crystal & symmetry & case & theory & result \\
\hline
Rh & - & film, in (001) orientation,, ~9 Å thick, outermost Rh replaced by Pt & r²SCAN & density of states within about 0.2 eV of the Fermi energy 1.460 states/eV per atom \\
AlRh$_2$Ta & I4/mmm & - & DFT-LDA & density of states within about 0.2 eV of the Fermi energy 0.489 states/eV per atom; ⟨v$_F$⟩ 3.483 10⁵ m/s \\
Ca$_2$In$_3$Pd$_2$ & - & film, in (110) orientation,, thickness: approx. 8 Å, indexing: ordered cell, substitution: Li for outermost Ca & GGA-PBEsol & density of states within about 0.2 eV of the Fermi energy 0.519 states/eV per atom \\
Mg2CuAl & P4mm & (110) surface, 4.2 Å film & r²SCAN & density of states within about 0.2 eV of the Fermi energy 0.422 states/eV per atom \\